CrCo2Ni (P4/mmm) | r²SCAN | electronic density of states at the Fermi level N(E_F): 0.67 per eV per atom
CeFeRhSi2 (I-4m2) | r²SCAN | electronic density of states at the Fermi level N(E_F): 0.67 per eV per atom
C15H12N2O6 (P-1) | r²SCAN | r2SCAN gap without SOC: 2.92 eV
CeGd3S4 (C2/m) | r²SCAN | n(Ce 5d) per atom summed over filled states: 2.2 | n(Ce 4f) per atom summed over filled states: 1.3 | occupied Ce 4f band center relative to the Fermi level: -0.49 eV | n(Gd 5d) per atom summed over filled states: 2.1 | n(Gd 4f) per atom summed over filled states: 7.1 | occupied Gd 4f band center relative to the Fermi level: -6.00 eV
Ca3In4Rh4 (I-43m) | r²SCAN | heat of formation: -0.53 eV/atom
Ag3Br2F6Ir (C2/m) | HSE06 | calculated energy gap: 0.39 eV
S8YZr4 (R-3m) | r²SCAN | resistivity × MFP, worst axis: 81.5 ×10⁻¹⁶ Ω m²
Ag2In2S3Te (C2) | HSE06 | calculated smallest direct gap: 1.32 eV | calculated band gap with SOC: 1.27 eV | calculated direct gap E_g,dir with spin-orbit coupling included: 1.27 eV
BiC4Ti6 (Cmcm) | r²SCAN | resistivity × MFP, worst axis: 44.3 ×10⁻¹⁶ Ω m²
AgCa4Cu (C2/c) | r²SCAN | distance between the nearest calcium and copper atoms: 2.98 Å | distance between the nearest calcium and silver atoms: 3.10 Å
CPtTi3 (R-3c) | r²SCAN | mass per unit volume: 8.22 g/cm3
InMg2Pt2 (C2/c) | r²SCAN | mean Bader atomic volume of magnesium: 6.2 Å^3 | mean Bader atomic volume of platinum: 29.4 Å^3 | mean Bader atomic volume of indium: 21.5 Å^3
Ti2Co2IrPtAl2 (P-4m2) | r²SCAN | Ir local moment: 0.08 μB | Pt local moment: -0.04 μB
Au2Ga2Zn (P-3m1) | r²SCAN | N(E_F) with SOC: 0.25 per eV per atom
CrGe2 (Pnma) | r²SCAN | average volume per atom: 15.5 A^3/atom
AlNi2Ta (P6_3/mmc) | r²SCAN | unscreened plasma energy of the conduction electrons: 2.54 eV | minimum Drude plasma frequency over polarization directions: 2.18 eV | ħω of the lowest plasmon: 16.73 eV | solar absorptance of an opaque sample: 49 % | luminous transmittance T_lum for a 10 nm thin film: 16 % | width of the hyperbolic region: 0.00 eV
Ge2La3Rh4 (C2/m) | r²SCAN | real part of the dielectric function at 633 nm: 1.5 | imaginary dielectric function ε_2(633 nm): 22
HfLaPd2 (R-3m) | r²SCAN | average volume per atom: 23.0 A^3/atom
Sr2Ir3Al9 (Cmcm) | r²SCAN | mean Bader atomic volume of strontium: 17.4 Å^3 | mean Bader atomic volume of iridium: 39.7 Å^3 | mean Bader atomic volume of aluminum: 10.4 Å^3
Co2NiRb2S4 (Fmmm) | r²SCAN | principal component of the electric field gradient at the sulfur site: 3.56 ×10²¹ V/m² | EFG asymmetry parameter η at the S site: 0.98 | abs(C_Q) for S: 5.98 MHz | highest S NQR frequency: 3.44 MHz
BBa2Pd6Si (R-3m) | r²SCAN | abs(C_Q) for B: 0.328 MHz | highest B NQR frequency: 0.164 MHz
CrMn3O24P6Te2 (P1) | r²SCAN+U shifted to the HSE06 gap | direct absorption edge (α = 1 μm⁻¹): 3.13 eV | calculated energy difference ΔE (absorption onset minus band gap): 0.51 eV | direct absorption edge (α = 10 μm⁻¹): 5.72 eV | direct contribution to the absorption coefficient at 589 nm: 0.00 per μm | maximum theoretical PV efficiency for a 0.5-micrometer-thick absorber (direct absorption only): 1.8 %
PbRbS4Ta (P2_1/m) | r²SCAN shifted to the HSE06 gap + spin-orbit coupling | index of refraction at 589 nm almost perpendicular to the ab-plane: 2.46 | refractive index n along [010] at λ = 589 nm: 2.52 | 589 nm refractive index along an indicatrix axis inclined at 3° to a: 2.68
LaWMoSi2C (Pmmm) | r²SCAN | avg. Bader charge (La): 1.55 e | avg. Bader charge (W): 0.67 e | avg. Bader charge (Mo): 0.65 e | avg. Bader charge (Si): -0.66 e | avg. Bader charge (C): -1.55 e